Simulation summary

With r²SCAN molecular dynamics, we obtain for a struck O lattice atom in MgO (magnesium oxide) (Fm-3m, #225) (struck atom bonded to 6 Mg, 184 atoms per cell, 0 K, momentum transfer along [-0.38 0.53 1], 33° off the direction to a bonded atom, Mg lying 1.8 Å downrange at a lateral offset of 1.1 Å) (remark: not checked against measurements) a stored energy of the relaxed damage for a recoil energy of 35.7 eV of 10.05 eV.
With optB88-vdW//rev-vdW-DF2, we obtain for SiH₂SiH₂* → 2 SiH₂* on the Ru/Si-terminated (110) surface of CsCl-type RuSi (remark: the same calculation in rev-vdW-DF2 missed its lab check; a bond is so stretched that an adsorbate may be little more than its pieces) an activation energy from the adsorbed reactant of 0.89 eV.
With r²SCAN on r²SCAN+rVV10 geometries, we obtain for an O atom (in C3H6O2; bonded to H and C) of reacted EtCOOH (inserted into a surface Si-Si bond) on Si(100)-(2×1) with the dangling bond of every dimer atom saturated by one H (at a coverage of 0.85/nm²) (remark: other products may be lower) a ground-state Bader charge of O of -1.19 e, a q_Bader(O) with the core hole (hole charge included) of -0.72 e and a number of electrons gained by the adsorbate on core-hole formation from Bader analysis, which overestimates the charge transfer of 0.23.
Calculations on TiO₂ in the rutile structure with Bi on 1 of the Ti sites and H on 1 of the interstitial sites in 8 formula units (stress-free P1 structure, lowest-energy arrangement identified) with r²SCAN+rVV10 (remark: not checked against measurements) yield a calculated bandgap of 1.9 eV.
Calculations on the product complex of the gas-phase ligand exchange Ti(N(CH3)2)4 + AlH3 → TiH(N(CH3)2)3 + AlH2(N(CH3)2) (multiplicity: singlet) with ωB97X-D3(BJ) yield a length of the Ti–N bond that is cleaved in the reaction of 2.22 Å, a Mayer bond order of the Ti–N bond broken in the reaction of 0.45, a length of the Al–H bond that is cleaved in the reaction of 3.97 Å, a Mayer bond order of the Al–H bond broken in the reaction of 0.00, a distance between the Ti and H atoms that become bonded in the reaction of 1.71 Å and a Ti-H Mayer bond order (bond formed by the reaction) of 0.97.
Calculations on the reaction O-H* + MoO2Cl2 → O-MoO2Cl* + HCl on surface-hydroxylated (-111)-oriented monoclinic HfO₂ carrying 2.3 terminally bound and 2.3 bridged OH per nm² (lateral cell area 1.31 nm², under 10 Pa of gas) with transition-state theory on r²SCAN+rVV10 (remark: this method missed its lab check on sticking probabilities; a lower path may exist; with estimated vibrations) yield an Arrhenius activation energy Ea with the adsorbed state as initial state, T = 250 °C of 0.47 eV, a log10(ν / s⁻¹) of the reaction out of the adsorbed state at 250 °C of 14.2, a log10 of the first-order rate constant for reaction of the adsorbed species, in s⁻¹, at 250 °C of 9.6, a log10 of the reverse rate constant in s⁻¹ at 250 °C of 9.1 and a decadic logarithm of the reaction probability per incident molecule at 250 °C of 0.0.
With optB88-vdW//rev-vdW-DF2, we obtain for AlCpCl adsorbed on Al-terminated RuAl(100) (remark: the same calculation in rev-vdW-DF2 missed its lab check) a ΔE_form (ref. Al(s), CH₄(g), HCl(g), H₂(g)) of 3.33 eV.
Calculations on gaseous MnCl3 (name: manganese trichloride) with ωB97X-D3(BJ) yield a zero-point vibrational energy of 0.102 eV.
Calculations on an ordered monolayer of the carboxylic acid C13H10O2 (R-COOH → RCOO* + ½ H2, R = biphenyl-4-yl) on bare W(110) with BEEF-vdW on rev-vdW-DF2 geometries (remark: not checked against measurements; a small difference, which magnifies errors) yield a differential reaction energy per molecule from 4.04 to 4.72 molecules/nm² (negative = favorable) of -2.1 eV.
Calculations on the aqueous oxidation of the Si-H bond of Si(GeH3)(SiH3)2-H (a cluster model of SiGe) by HO2⁻ (3 further explicit waters, etchant at 1 mol/L, multistep oxidation) with ωB97M-V/C-PCM//B3LYP-D4 (remark: this method missed its lab check; probably too high, as this functional overestimates saddles with a long O-O bond) yield a ΔG(TS2) vs. separated reactants (H–O forming, Si–H and O–O breaking, 25 °C) of 87.0 kJ/mol.
With ωB97X-D3(BJ), we obtain for gaseous Ca(O2CH)2 (name: bis(formato)calcium) a distance from the calcium centre to a ligand oxygen atom of 2.297 Å, a smallest oxygen–calcium–oxygen angle of 58 degrees and a widest O–Ca–O angle of 140 degrees.
Calculations on an isolated pair of neutral Os and Pb atoms (lowest electronic state found, head-on collision, by centre-of-mass energy) with scalar-relativistic ωB97M-V (remark: not checked against measurements) yield a minimum approach distance at an energy of 300 eV of 1.042 Å, a minimum approach distance at an energy of 1000 eV of 0.792 Å and a minimum approach distance at an energy of 3000 eV of 0.596 Å.
Calculations on SrCd (Pm-3m, #221) (r²SCAN geometry) with r²SCAN + SOC + Boltzmann transport with a constant mean free path (remark: the same calculation in r2SCAN missed its lab check) yield a Hall carrier density at 295 K from the absolute value of the average Hall coefficient of 9.51 ×10²² cm⁻³ and a μ_Hall/ℓ (T = 295 K, MFP ℓ in nm) of 0.465 cm2/V·s.
With r²SCAN+rVV10//rev-vdW-DF2, we obtain for the elementary step cyclo[C(C)CHCHC(CC)CHCH]* → cyclo[C(C)CCHC(CC)CHCH]* + H* on the Ru(0001) surface (remark: the same calculation in rev-vdW-DF2 missed its lab check) an activation energy from the adsorbed reactant of 0.99 eV.
With r²SCAN + Boltzmann transport, we obtain for flat, uncovered (001) face of LaSi₂ in the ThSi₂ structure, ending in a layer of Si atoms (cut leaving the top layer 1.09 Å over a (Si) layer, smallest surface repeat unit) (remark: this method missed its lab check on pure metals) a diffuse scattering fraction 1 - p (0 for specular scattering) of 0.237, a one surface's contribution to (ρ − ρ0)d in a thick film, averaged over all current directions of 5.89 μΩ cm nm, a thick-film resistivity increase times thickness per surface for current along the lower-resistivity of two perpendicular in-plane axes of 5.89 μΩ cm nm, a per-surface coefficient of the 1/d term in the resistivity of a thick film of thickness d, along the more resistive of two perpendicular in-plane axes of 5.90 μΩ cm nm, a 1 - p, unrelaxed (0 for a specular surface) of 0.249 and a slope of film resistivity versus inverse thickness per surface, thick-film limit, if surface scattering were fully diffuse of 24.90 μΩ cm nm.
Calculations on F on O's site next to Mg on Hf's site in HfZrO4 (Pc) (polar orthorhombic phase, Hf and Zr in alternate (001) planes, charge -1, on the O site with 2 Hf at 2.04 to 2.13 Å and 1 Zr at 2.17 Å) with r²SCAN (remark: such values missed their lab check) yield an O 1s binding energy shift relative to defect-free bulk in the initial-state approximation (single atom 2.2 Å from the defect centre) of -0.50 eV, an O 1s binding energy shift relative to defect-free bulk in the initial-state approximation (single atom 2.4 Å from the defect centre) of -0.52 eV, an initial-state contribution to the O 1s XPS binding-energy shift from the pristine crystal, averaged over 2 atoms 2.5 Å from the defect centre of -0.54 eV, an O 1s binding energy shift relative to defect-free bulk in the initial-state approximation (single atom 2.8 Å from the defect centre) of -0.65 eV, an O 1s binding energy shift relative to defect-free bulk in the initial-state approximation (single atom 2.9 Å from the defect centre) of -0.12 eV and an initial-state chemical shift of the oxygen 1s binding energy, referenced to the perfect host, for the atom with the 3rd highest value among 3 distinct kinds located 3.2 Å from the centre of the defect of -0.49 eV.
Calculations on NiPdSi (P-62m) (r2SCAN structure) with r²SCAN yield a Fermi velocity averaged over the Fermi surface of 5.53 ×10⁵ m/s.
With ωB97M-V//ωB97X-D3(BJ), we obtain for gaseous W(NH2)3 (name: triamidotungsten) a ΔE for anion relaxation from the neutral equilibrium structure of 0.00 eV.
Calculations on polar orthorhombic HfO₂ (space group 29) with cation-site Yb at 6.25% and compensating O vacancies on 1.56% of the O sublattice (unstressed, a single quasi-random Hf₃₀Yb₂O₆₃ supercell, uniform P reversal in which polar and spacer layers trade places) with r²SCAN (remark: not checked against measurements; another path to the same state is lower) yield a polarization switching barrier of 71.9 meV per formula unit.
Calculations on the molecular O₂ interstitial defect in low-density a-InGaZnO₄ (5.53 g/cc) (located by a void, where at net charge 0 it sits as triplet molecular O₂, one O free of metal bonds and the other forming a 2.38 Å Zn–O bond, electron chemical potential at the CBM, gaseous O₂ as reference state) with HSE06 (relaxed in HSE06) (remark: a learned potential made the glass; not checked against measurements, and a related check on crystals missed; without dispersion; one site in one model) yield a charged-state formation energy (q = 0) of 1.04 eV, a charged-state formation energy (q = -1) of 0.47 eV and a charged-state formation energy (q = -2) of 0.26 eV.
With a collision-limit estimate on ωB97M(2)//PBE0-D3(BJ), we obtain for the gas-phase reaction AlH3 → AlH2 + H (remark: not checked against measurements) an upper bound on log10(k∞/s⁻¹) at 200 °C of -22.3, an upper bound on log10(k∞/s⁻¹) at 300 °C of -15.5 and an upper bound on log10(k∞/s⁻¹) at 400 °C of -10.7.
With RPBE//rev-vdW-DF2, we obtain for the reaction SiCl2N(C(CH3)(NCH3))(CH3)* → Me-amd* + SiCl2* on Sc/Si-terminated ScSi(010) (axes c < a < b) (Me-amd: N,N'-dimethylacetamidinate) (remark: not checked against measurements; the program warned about an electronic state) a reaction energy at infinite separation of the adsorbed species of -1.16 eV.
With r²SCAN+rVV10//rev-vdW-DF2, we obtain for H2 adsorbed on Mo(321) precovered with 10.8 F per nm² (1.11 nm² cell) (remark: the same calculation in rev-vdW-DF2 missed its lab check on clean surfaces) a chemisorption or physisorption energy (negative if bound) of -0.08 eV.
With PBEsol ΔSCF on HSE06 geometries, we obtain for an O atom (bonded to 2 Si at 1.60 to 1.61 Å with an angle of 138°; 6.4 Å into the amorphous SiO2 from the interface) in a stack of amorphous SiO2 on rutile SnO2(101) (remark: atoms' shifts narrowly missed their lab check; one small model of the interface; includes this model's interface dipole) a core-level O 1s binding-energy shift (relative to the mean line inside the rutile SnO2) of 1.09 eV, an initial-state part of the O 1s shift (relative to the mean line inside the rutile SnO2) of -0.68 eV and a final-state (screening) part of the O 1s shift (relative to the mean line inside the rutile SnO2) of 1.77 eV.